{"formula": "Sn3S2Se", "sg": "P4/mmm", "xc": "DFT-PBEsol", "mean atomic volume [Å³/atom]": 24.5}
{"formula": "Ag2CdGeTe2Se2", "sg": "C2", "case": "(100) in-plane biaxial strain of +1.5%", "xc": "DFT-r2SCAN", "largest Ag–ligand distance in the first coordination shell [Å]": 2.785, "strain along the (100) plane normal [%]": -2.118}